DFT results

| Crystal | Case | Theory | Remark | Result |
|---|---|---|---|---|
| clean copper (111) surface | reaction Hf(NMe2)4 → Hf(NMe2)3* + NMe2* (Hf(NMe2)4 = tetrakis(dimethylamido)hafnium) at a full inhibitor layer of pyrrole (bound by pyrrole → C4H4N* + ½ H2; 4.0 per nm²), less one molecule per cell,, 1.48 nm² cell, gas at 10 Pa | transition-state theory on optB88-vdW//r²SCAN+rVV10 | not checked against measurements; from a constrained structure, not a true saddle; the inhibitors move aside, over an unknown barrier; the product can fall back, so it assumes a further step that takes 1 s; with estimated vibrations | log10 of the net rate per site in s⁻¹ at 150 °C, ignoring competing reactions -1.0; log10 of the net rate per site in s⁻¹ at 250 °C, ignoring competing reactions -4.4; log10 of the net rate per site in s⁻¹ at 350 °C, ignoring competing reactions -6.6 |
| a-SiO$_{2}$ with a surface OH coverage of 4.1 per nm² | reaction O-H* + Hf(OtBu)4 → O-Hf(OtBu)3* + tBuOH (Hf(OtBu)4 = tetrakis(tert-butoxo)hafnium) at a full inhibitor layer of trimethoxy(propyl)silane (bound by Si(nPr)(OMe)3 + H* → SiC5H13O2* + CH4O; 2.8 per nm²), less one molecule per cell,, 1.45 nm² cell, gas at 10 Pa | transition-state theory on rev-vdW-DF2//r²SCAN+rVV10 | not checked against measurements; crowded by its periodic images; one patch of a glass that a learned potential made; the slab has a lower form; with estimated vibrations | log10 of the net rate per site in s⁻¹ at 150 °C, ignoring competing reactions -21.4; log10 of the net rate per site in s⁻¹ at 250 °C, ignoring competing reactions -19.1; log10 of the net rate per site in s⁻¹ at 350 °C, ignoring competing reactions -17.4 |
| clean ruthenium (0001) surface | reaction [C6H6N]* + Ru(cymene)(chd) → [C6H6N]Ru(cymene)* + chd (Ru(cymene)(chd) = (1,3-cyclohexadiene)(p-cymene)ruthenium) at a full inhibitor layer of aniline (bound by aniline → C6H6N* + ½ H2; 1.9 per nm²), 1.57 nm² cell, gas at 10 Pa | transition-state theory on rev-vdW-DF2//r²SCAN+rVV10 | not checked against measurements; a spectator ligand has slipped on or left its metal; from a constrained structure, not a true saddle; with estimated vibrations | log10 of the net rate per site in s⁻¹ at 150 °C, ignoring competing reactions -17.4; log10 of the net rate per site in s⁻¹ at 250 °C, ignoring competing reactions -14.6; log10 of the net rate per site in s⁻¹ at 350 °C, ignoring competing reactions -12.7 |
| Si0.5Ge0.5(100)-(2×1), with one H on each dimer atom | reaction Ge-H* + Si2H6 → Ge-SiH3* + SiH4, 1.22 nm² cell, gas at 10 Pa | transition-state theory on optB88-vdW//r²SCAN+rVV10 | r2SCAN+rVV10 missed its lab check on sticking probabilities; one random arrangement of the alloy; with estimated vibrations | log10 of the net rate per site in s⁻¹ at 150 °C, ignoring competing reactions -19.1; log10 of the net rate per site in s⁻¹ at 250 °C, ignoring competing reactions -15.3; log10 of the net rate per site in s⁻¹ at 350 °C, ignoring competing reactions -12.6; log10 of the net rate per site in s⁻¹ at 450 °C, ignoring competing reactions -10.7 |
| amorphous Si3N4 with 4.3 NH2 and 4.3 NH per nm² | reaction N-H* + Ru(tmm)(CO)3 → N-Ru(CO)3(tmm·H)* (Ru(tmm)(CO)3 = tricarbonyl(trimethylenemethane)ruthenium) at a full inhibitor layer of methanesulfonic acid (bound by MeSO3H + NH2* → CH3SO3* + NH3; 3.4 per nm²), 1.16 nm² cell, gas at 10 Pa | transition-state theory on HSE06-D3(BJ)//r²SCAN+rVV10 | not checked against measurements; a higher saddle may lie on the way; from a constrained structure, not a true saddle; its edge-sharing tetrahedra may be unusually reactive; one patch of a glass that a learned potential made; the product can fall back, so it assumes a further step that takes 1 s; the slab has a lower form; the true top may be higher; with estimated vibrations | log10 of the net rate per site in s⁻¹ at 150 °C, ignoring competing reactions -29.3; log10 of the net rate per site in s⁻¹ at 250 °C, ignoring competing reactions -23.8; log10 of the net rate per site in s⁻¹ at 350 °C, ignoring competing reactions -21.0 |
| Al$_{2}$O$_{3}$ (amorphous, bare surface) | reaction O-[C4H12NSi]* + HfCl4 → O-HfCl3* + [C4H12NSi]Cl* at a full inhibitor layer of (dimethylamino)trimethylsilane (bound by SiMe3(NMe2) → SiC4H12N* + CH3*; 0.9 per nm²), 1.11 nm² cell, gas at 10 Pa | transition-state theory on rev-vdW-DF2//r²SCAN+rVV10 | not checked against measurements; from a constrained structure, not a true saddle; one patch of a glass that a learned potential made; the product can fall back, so it assumes a further step that takes 1 s; with estimated vibrations | log10 of the net rate per site in s⁻¹ at 150 °C, ignoring competing reactions -15.6; log10 of the net rate per site in s⁻¹ at 250 °C, ignoring competing reactions -10.2; log10 of the net rate per site in s⁻¹ at 350 °C, ignoring competing reactions -7.7 |
| Cu2O(100) with 5.6 bridging OH per nm² (a model of copper's native oxide) | reaction C4H12NSi* + H2O → C4H13NOSi + H* at a full inhibitor layer of bis(dimethylamino)dimethylsilane (bound by SiMe2(NMe2)2 + H* → SiC4H12N* + C2H7N; 1.4 per nm²), 1.43 nm² cell, gas at 10 Pa | transition-state theory on r²SCAN+rVV10 | this method missed its lab check on layers' densities and losses; with estimated vibrations | log10 of the net rate per site in s⁻¹ at 150 °C, ignoring competing reactions -12.6; log10 of the net rate per site in s⁻¹ at 250 °C, ignoring competing reactions -10.2; log10 of the net rate per site in s⁻¹ at 350 °C, ignoring competing reactions -8.5; log10 of the net rate per site in s⁻¹ at 450 °C, ignoring competing reactions -7.3 |
| clean molybdenum (110) surface | reaction HfCl4 → HfCl3* + Cl* at a full inhibitor layer of aniline (bound by aniline → C6H6N* + ½ H2; 2.6 per nm²), less one molecule per cell,, 1.54 nm² cell, gas at 10 Pa | transition-state theory on optB88-vdW//r²SCAN+rVV10 | not checked against measurements; the product can fall back, so it assumes a further step that takes 1 s; with estimated vibrations | log10 of the net rate per site in s⁻¹ at 150 °C, ignoring competing reactions -1.2; log10 of the net rate per site in s⁻¹ at 250 °C, ignoring competing reactions -1.0; log10 of the net rate per site in s⁻¹ at 350 °C, ignoring competing reactions -0.8 |